Compound; Symmetry; Method; Remark; Energy relative to the Pna21 phase [meV atom⁻¹]
chalcopyrite MgSiN2; No. 122; PBE+D3(BJ); doubtful: it includes the strain energy of another functional's geometry; 27.30